Calculated properties

Q: What does TASK give for interstitial-type O defect near the boundary of non-crystalline Al2O3 on non-crystalline SiO2 (distance to interface 1 = 5.5 Å, in a-SiO2, CN(Si) = 2 at q = +1, CN(Si) = 2 at q = -2) (remark: one site in one model; includes a wider rearrangement of the stack; the defect moves or rebonds away from this site; not converged with the cell's size; its depth differs with its charge; the same calculation in HSE06 missed its lab check)?
A: The U_eff (q = 0) is 1.17 eV and the U_eff (q = -1) is -1.12 eV.

Task: estimate the r2SCAN result for N on O's site near the interface of amorphous SiO2 on amorphous InGaZnO4 (1.3 Å into the amorphous InGaZnO4 from interface 1, at a site bonded to 1 Ga + 2 In) (remark: one site in one model; not converged with the cell's size; the same calculation in HSE06 missed its lab check).
Answer: U_eff (q = 0) 0.98 eV

Task: estimate the r2SCAN result for interstitial-type H defect near the boundary of non-crystalline ZrO2 on non-crystalline Al2O3 (depth of 4.2 Å in amorphous ZrO2 from interface 2, 1 O neighbor(s) in charge state +1, 2 Zr neighbor(s) in charge state -2) (remark: one site in one model; the H stays a proton, with its electrons on the stack's own atoms; the same calculation in HSE06 missed its lab check).
Answer: U_eff (q = 0) -1.99 eV and U_eff (q = -1) 2.18 eV

Task: estimate the TASK result for an O vacancy near the interface of amorphous La2O3 on amorphous SiO2 (4.0 Å into the amorphous La2O3 from interface 2, at a site bonded to 4 La) (remark: one site in one model; not converged with the cell's size; the same calculation in HSE06 missed its lab check).
Answer: U_eff (q = 0) -0.12 eV and U_eff (q = -1) 0.52 eV

Q: What does HISS give for an O vacancy near the interface of SiO2 on Si3N4 (model 2) (0.6 Å from interface 1 in a-SiO2, coordinated by 2 Si) (remark: one site in one model; the same calculation in HSE06 missed its lab check)?
A: The U_eff (q = +1) is -0.06 eV, the U_eff (q = 0) is 2.84 eV and the U_eff (q = -1) is 1.40 eV.

Task: estimate the TASK result for interstitial O near the interface of amorphous Al2O3 on amorphous InGaZnO4 (1.5 Å into the amorphous InGaZnO4 from interface 2, bonded to 1 In + 2 O at charge +2, bonded to 1 Al + 1 Ga + 1 In + 1 Zn at charge -2) (remark: one site in one model; includes a wider rearrangement of the stack; not converged with the cell's size; its depth differs with its charge; the same calculation in HSE06 missed its lab check).
Answer: U_eff (q = -1) -0.18 eV

Q: What does HSE06 give for O_i near the interfaces of ZrO2 with a SiO2 interlayer on Si(001) (in amorphous SiO2, 0.9 Å from interface 1 (SiO2 on the top Si(001) surface), bonded to 2 Si for q = +1 and 2 Si for q = -2) (remark: one site in one model; its rebonding leaves an atom further out short of a bond; the defect moves or rebonds away from this site; not converged with the cell's size; its depth differs with its charge; this method missed its lab check)?
A: The U_eff (q = -1) is -2.02 eV.

Q: What does HSE06 give for interstitial O near the interface of SiO2 on the polar faces of GaN (0.8 Å into the amorphous SiO2 from interface 1, the Ga face, (0001), of GaN against SiO2, bonded to 2 Ga + 1 Si at charge +1, bonded to 1 Ga + 1 Si at charge -2) (remark: one site in one model; the defect moves or rebonds away from this site; this method missed its lab check)?
A: The U_eff (q = 0) is 1.75 eV and the U_eff (q = -1) is -0.27 eV.

Task: estimate the HISS result for an O vacancy near the interface of amorphous La2O3 on amorphous HfO2 (5.2 Å into the amorphous HfO2 from interface 2, at a site bonded to 3 Hf) (remark: one site in one model; includes a wider rearrangement of the stack; not converged with the cell's size; the same calculation in HSE06 missed its lab check).
Answer: U_eff (q = 0) 0.75 eV

Q: What does HISS give for V_Si near the interface in SiO2/4H-SiC model 3, with SiO2 on both polar faces (interface 1 between SiO2 and the Si face, (0001), of 4H-SiC, site 0.6 Å into the 4H-SiC, bonded to 3 C and 1 O) (remark: one site in one model; the defect moves or rebonds away from this site; includes a wider rearrangement of the stack; the same calculation in HSE06 missed its lab check)?
A: The U_eff (q = -1) is -0.37 eV.

Task: estimate the r2SCAN result for a near-interfacial As vacancy in the Al2O3/GaAs(001) heterostructure (Ga-terminated substrate) (1.7 Å deep in GaAs, measured from interface 1 (upper cation-terminated (001) face of GaAs against Al2O3), 4 Ga neighbours) (remark: one site in one model; the defect moves or rebonds away from this site; includes a wider rearrangement of the stack; not converged with the cell's size; the same calculation in HSE06 missed its lab check).
Answer: U_eff (q = -1) 0.40 eV and U_eff (q = -2) -0.56 eV

Q: What does HSE06 give for interstitial H near the interface of SiO2 on relaxed Si0.25Ge0.75(001) (depth of 5.7 Å in amorphous SiO2 from interface 2, 1 O neighbor(s) in charge state +1, 1 Si neighbor(s) in charge state -1) (remark: one site in one model; its depth differs with its charge; this method missed its lab check)?
A: The U_eff (q = 0) is -1.31 eV.

Task: estimate the TASK result for interstitial-type O defect near the boundary of non-crystalline HfO2 on non-crystalline SiO2 (depth of 4.0 Å in amorphous SiO2 from interface 1, 2 O neighbor(s) in charge state +2, 3 Hf neighbor(s) in charge state -2) (remark: one site in one model; the defect moves or rebonds away from this site; not converged with the cell's size; its depth differs with its charge; the same calculation in HSE06 missed its lab check).
Answer: U_eff (q = -1) -0.61 eV

Task: estimate the HSE06 result for a missing oxygen atom near the interface of o-Hf0.5Zr0.5O2(100) on a-Al2O3 (1.0 Å deep in the a-Al2O3 layer measured from interface 2, bonded to 2 Al and 1 Zr) (remark: one site in one model; a lower structure may be missing; this method missed its lab check).
Answer: U_eff (q = +1) 0.39 eV

Task: estimate the HSE06 result for substitutional N on an O site near the amorphous Al2O3/amorphous InGaZn4O7 interface (z = 0.3 Å into a-Al2O3 (z = 0 at interface 1), bonding neighbors: 1 Al, 1 Ga, 2 Zn) (remark: one site in one model; includes a wider rearrangement of the stack; not converged with the cell's size; an unsure charge correction; this method missed its lab check).
Answer: U_eff (q = +4) 0.69 eV

Task: estimate the HSE06 result for tungsten on the silicon site near the Si4O5N2/silicon(001) interface (1.4 Å deep in the a-Si4O5N2 layer measured from interface 2, bonded to 1 N and 3 O) (remark: one site in one model; includes a wider rearrangement of the stack; its rebonding leaves an atom further out short of a bond; this method missed its lab check).
Answer: U_eff (q = 0) 0.05 eV and U_eff (q = -1) 0.84 eV

Task: estimate the HSE06 result for a single arsenic vacancy near the interface of fully strained In0.5Al0.5As on (001)-oriented In0.5Ga0.5As (In0.5Ga0.5As side of interface 1, d = 3.7 Å, NN = 2 Ga + 2 In) (remark: one site in one model; not converged with the cell's size; this method missed its lab check).
Answer: U_eff (q = 0) -0.08 eV and U_eff (q = -1) 0.47 eV

Task: estimate the HSE06 (relaxed in HSE06) result for substitutional N on the O site in amorphous In-Zn-O (In:Zn = 1:2) (O site, original bond lengths Zn–O 1.94 Å, In–O 2.17 Å, In–O 2.17 Å, Zn–O 2.32 Å) (remark: a learned potential made the glass; not checked against measurements, and a related check on crystals missed; one site in one model; includes a lasting rearrangement of the glass).
Answer: effective Hubbard correlation energy U of the defect 0.62 eV

Task: estimate the DD-PBE0 result for O_i defect in amorphous In-Zn oxide, cation ratio In:Zn = 2:1 (site where the 0 charge state forms a peroxide anion, each O coordinated to two In, at 2.21 and 2.37 Å for one O and 2.18 and 2.18 Å for the other) (remark: a learned potential made the glass; not checked against measurements, and a related check on crystals missed; a single hole may be bound too weakly; one site in one model; includes a lasting rearrangement of the glass).
Answer: effective Hubbard correlation energy U of the defect -1.58 eV

Q: What does r2SCAN give for interstitial Si near the interface of HfO2/SiO2 on Si(001) (2.2 Å into the amorphous SiO2 from interface 2, the first interface of SiO2 with HfO2, bonded to 4 O at charge +2, bonded to 2 O at charge 0) (remark: one site in one model; includes a wider rearrangement of the stack; the defect moves or rebonds away from this site; not converged with the cell's size; its depth differs with its charge; the same calculation in HSE06 missed its lab check)?
A: The U_eff (q = +1) is -0.85 eV.

Task: estimate the r2SCAN result for interstitial H near the interface of Al2SiO5 on GaN(0001) (1.8 Å into the amorphous Al2SiO5 from interface 1, the Ga face, (0001), of GaN against Al2SiO5, bonded to 1 O at charge +1, bonded to 1 Si at charge -1) (remark: one site in one model; includes a wider rearrangement of the stack; the H stays a proton, with its electrons on the stack's own atoms; not converged with the cell's size; its depth differs with its charge; the same calculation in HSE06 missed its lab check).
Answer: U_eff (q = 0) -3.32 eV

Task: estimate the HSE06 result for a Ga vacancy near the interface of pseudomorphic Al0.5Ga0.5N on GaN(0001) (6.0 Å into the Al0.5Ga0.5N from interface 2, the N face, (000-1), of GaN against Al0.5Ga0.5N, at a site bonded to 4 N) (remark: one site in one model; the defect moves or rebonds away from this site; a broken-symmetry spin state; this method missed its lab check).
Answer: U_eff (q = +1) 0.30 eV

Task: estimate the TASK result for interstitial H near the interface of HfO2/SiO2 on Si0.75Ge0.25(001) strained to Si (0.0 Å into the Si0.75Ge0.25 from interface 1, the upper (001) face of Si0.75Ge0.25 against SiO2, bonded to 1 Ge + 1 Si at charge +1, bonded to 1 Si at charge -1) (remark: one site in one model; the same calculation in HSE06 missed its lab check).
Answer: U_eff (q = 0) 0.06 eV

Task: estimate the TASK result for interstitial-type O defect near the boundary of non-crystalline HfO2 on non-crystalline In2O3 (depth of 6.9 Å in amorphous In2O3 from interface 1, 2 O neighbor(s) in charge state +2, 4 In neighbor(s) in charge state -2) (remark: one site in one model; its depth differs with its charge; the same calculation in HSE06 missed its lab check).
Answer: U_eff (q = +1) 0.46 eV, U_eff (q = 0) 0.14 eV and U_eff (q = -1) -0.54 eV